ZnRh$_5$Mo$_4$ (110) surface in #123, 7.7-Å-thick slab by HSEsol (remark: doubtful: it includes the strain energy of another functional's geometry) → surface energy 3.10 J/m²
NiCuSb2 in P-3m1, (11-20) surface, 4.0 Å film by r2SCAN → surface energy 0.74 J/m²
OsRuP4 in P2/m, (110) surface, 12.6 Å film by HSEsol+SOC (remark: doubtful: it includes the strain energy of another functional's geometry) → surface energy 2.04 J/m²
Hf4AuZnC2 in P-6m2, (11-20) surface, 6.5 Å film by r2SCAN → surface energy 2.05 J/m²
Ir$_2$SrAs$_2$ (100) surface in #139, 4.0-Å-thick slab by HSE06 (remark: doubtful: it includes the strain energy of another functional's geometry) → surface energy 0.99 J/m²
RbAu2PSe4 in I222, (010) surface, 12.0 Å film by HISS (remark: doubtful: it includes the strain energy of another functional's geometry) → surface energy 0.08 J/m²
Sn$_2$Al$_3$RhLa$_3$ (10$\bar{1}$0) surface in #189, 6.4-Å-thick slab by SevenNet-0 (machine-learned potential) → surface energy 0.78 J/m²
V$_5$Ge (010) surface in #65, 18.4-Å-thick slab by optB88-vdW (remark: doubtful: it includes the strain energy of another functional's geometry) → surface energy 3.09 J/m²